First-principles data

* bare W(110), trichloro(cyclopentadienyl)hafnium adsorbed on a full inhibitor layer of bis(dimethylamino)dimethylsilane (bound by SiMe2(NMe2)2 → SiC4H12N* + C2H6N*; 1.3 per nm²), less one molecule per cell,, 1.48 nm² cell, gas at 10 Pa: transition-state theory on optB88-vdW//r²SCAN+rVV10 (remark: not checked against measurements; the inhibitors move aside, over an unknown barrier; with estimated vibrations) log10 of the equilibrium fractional coverage by the intact molecule, ignoring reactions (250 °C) 0.0
* 3C-SiC (F-43m), Fe on Si's site, in its lowest form at each charge: HSE (remark: not checked against measurements) lowest principal value of the elastic dipole (positive if it expands the crystal) (charge 0) -0.3 eV, middle principal value of the elastic dipole (positive if it expands the crystal) (charge 0) 7.2 eV, highest principal value of the elastic dipole (positive if it expands the crystal) (charge 0) 7.2 eV